{"compound": "Ta4Mo", "space_group": "I4/m", "method": "DFT (r2SCAN)", "calculated SOC-corrected band gap [eV]": 0.00}
{"compound": "Np₂AmO₆", "space_group": "P-3m1, no. 164", "method": "r2SCAN+U", "calculated SOC-corrected band gap [eV]": 0.00}
{"compound": "HfNbNiGe₂", "space_group": "C2/m, no. 12", "method": "DFT (r2SCAN)", "calculated SOC-corrected band gap [eV]": 0.00}
{"compound": "HgSiSe₂", "space_group": "I4/mcm, no. 140", "method": "hybrid DFT (HSE06)", "calculated SOC-corrected band gap [eV]": 0.00}
{"compound": "bismuth tetroxide", "space_group": "I4₁/amd, no. 141", "observed": "BiO2 (monoclinic, C2/c): optical gap 2.0 eV (powder, UV-Vis diffuse reflectance)", "method": "hybrid DFT (HSE06)", "calculated SOC-corrected band gap [eV]": 0.00}
{"compound": "Ti₃Ni₁₂Sn", "space_group": "P4/mmm, no. 123", "method": "DFT (r2SCAN)", "calculated SOC-corrected band gap [eV]": 0.00}
{"compound": "Sn₄Bi", "space_group": "R-3m, no. 166", "method": "r2SCAN+rVV10", "calculated SOC-corrected band gap [eV]": 0.00}
{"compound": "AcNiSb", "space_group": "P6₃/mmc, no. 194", "method": "hybrid DFT (HSE06)", "calculated SOC-corrected band gap [eV]": 0.00}
{"compound": "Li₅HgCd₄", "space_group": "P4/mmm, no. 123", "method": "DFT (r2SCAN)", "calculated SOC-corrected band gap [eV]": 0.00}
{"compound": "Y₂Rh₃PtSi₄", "space_group": "P-4m2, no. 115", "method": "DFT (r2SCAN)", "calculated SOC-corrected band gap [eV]": 0.00}
{"compound": "Y₈NTe₄Se₃", "space_group": "R-3m, no. 166", "method": "r2SCAN+rVV10", "calculated SOC-corrected band gap [eV]": 0.00}
{"compound": "Mn₃NiPt₄", "space_group": "I4/mmm, no. 139", "method": "DFT (r2SCAN)", "calculated SOC-corrected band gap [eV]": 0.00}
{"compound": "Sc₃Ru₄Sn", "space_group": "R-3m, no. 166", "method": "DFT (r2SCAN)", "calculated SOC-corrected band gap [eV]": 0.00}
{"compound": "YBi₂O₄Se", "space_group": "P4/mmm, no. 123", "method": "DFT (r2SCAN)", "calculated SOC-corrected band gap [eV]": 0.00}
{"compound": "Ti₈InBi₂", "space_group": "C2/m, no. 12", "method": "DFT (r2SCAN)", "calculated SOC-corrected band gap [eV]": 0.00}
{"compound": "Ni₂Pd₆Au₃", "space_group": "P-1, no. 2", "method": "DFT (r2SCAN)", "calculated SOC-corrected band gap [eV]": 0.00}